Computed values

hybrid DFT (HSE06) gives Zn on Al's site next to Zn on Al's site in wurtzite AlN (space group P63mc) (charge -1, spin 1/2, about Cs symmetry, nucleus: N with 3 Al at 1.85 to 1.87 Å and 1 Zn at 2.04 Å, 3.12 Å from the atom with the most spin) an isotropic part of the nitrogen-14 hyperfine tensor of 8.20 MHz, a ¹⁴N anisotropic hyperfine constant b (A∥ = a + 2b) of 6.30 MHz, an e²Qq/h (¹⁴N) of 1.36 MHz, a quadrupole asymmetry parameter of 0.00, an integrated spin magnetization in the atom's Voronoi volume of 0.120 electrons and a s-orbital spin population in the atom's PAW sphere of 0.005 electrons.